Compound  Symmetry  Theory  Remark  Undoped thermopower S at 300 K with relaxation time inversely proportional to the DOS [μV/K]  Undoped thermopower S at 600 K with relaxation time inversely proportional to the DOS [μV/K]  Undoped thermopower S at 900 K with relaxation time inversely proportional to the DOS [μV/K]
ordered Ga0.25Al0.75Sb  P-43m, cubic  r2SCAN + spin-orbit coupling  The undoped crystal's own electrons and holes change the coefficient by 10 μV/K or more up to 10¹⁸ per cm³ at 900 K, and the second set's often at heavier doping and lower temperature too. Those values hang on the gap, and on giving electrons and holes the same relaxation time. r2SCAN usually makes a gap too narrow. HSE06 gives these bands a gap of 0.90 eV  -945  -488  -325